Compound & Symmetry & measured & Functional & Result \\
\hline
orthorhombic Li2SiTe3 & Cmc21 & - & r2SCAN+rVV10 with independent particles and r2SCAN+rVV10's gap & independent-particle electronic dielectric constant 6.78; polarization-dependent absorption edge shift 0.27 eV \\
gold(I) oxide in the cuprite structure & - & - & r²SCAN & volume per atom 18 A^3/atom \\
sodalite-type zinc oxide & - & ZnO (hexagonal, P63mc): band gap 3.35 eV & HSE & calculated direct band gap 2.70 eV \\
Ga2O3 & R3m & Ga2O3 (β, C2/m): electronic permittivity 3.6 & r²SCAN & clamped-ion dielectric permittivity ε(∞) 3.96 \\
ZrPCl & Pmmn & - & r²SCAN & total magnetic moment per atom 0.0 μ_B/atom \\
InGaSe2 & R3m & - & r2SCAN+rVV10, averaged at 300 K & direction-averaged hole mass 0.33 m0 \\
monoclinic lead(II) iodide (PbI2) & P21/m & - & r2SCAN+rVV10 & wavenumber of the softest optical phonon 29 cm-1; maximum phonon frequency ω_max 117 cm-1 \\
rhombohedral YHfO2N & R3m & - & r2SCAN+rVV10 & total magnetic moment per atom 0.0 μ_B/atom \\
rhombohedral Na3MoO3F3 & R3 & - & r2SCAN+rVV10 & total magnetic moment per atom 0.0 μ_B/atom \\
trigonal Li2CrO2F & P-3m1 & - & r2SCAN+U & heat of formation -2.7 eV per atom \\
cubic NaBa2IO6 & Fm-3m & - & HSE & calculated band-gap energy 4.5 eV \\
tetragonal SnBrF3 & P4/nmm & - & rev-vdW-DF2 & volume per atom 20 A^3/atom \\
tetragonal CuGaGe2P4 & I-4 & - & HSE & calculated direct band gap 1.63 eV \\
rhombohedral lithium metavanadate (LiVO3) & R-3c & - & r²SCAN & volume per atom 9 A^3/atom \\
rhombohedral HgSi6O12 & R-3 & - & HSE & calculated band-gap energy 5.7 eV \\
monoclinic sodium metaborate (NaBO2) & P21/c & - & r²SCAN & static dielectric constant ε0 4 \\
TaTe4 & P4/ncc & - & r2SCAN+rVV10 & heat of formation -0.3 eV per atom \\
Ba3SbN & R3m & - & HSE & calculated direct band gap 0.94 eV \\
tetragonal RbRhAs & P4/nmm & - & vdW-DF3-opt2 & theoretical density 4.95 g/cm³; energy relative to the most stable decomposition products -5 meV per atom; density of states at the Fermi level 0.58 per eV per atom \\
hexagonal CuAs & P63/mmc & - & PBEsol with the coupling to phonons & linear specific heat coefficient 3.50 mJ/(mol K²) \\
triclinic HgGaCl4 & P-1 & - & r2SCAN+D4 & heat of formation -1.2 eV per atom \\
LiTbMo2O8 & I-4 & - & r²SCAN & theoretical density 5.50 g/cm³; energy relative to the most stable decomposition products -4 meV per atom \\
B2 MgRh & - & - & phonons alone in r2SCAN, at 300 K & r2SCAN electron mean free path at 300 K 18.1 nm \\
orthorhombic lanthanum iodide (LaI3) & Cmcm & - & r2SCAN+rVV10, averaged at 300 K & direction-averaged hole mass 0.69 m0 \\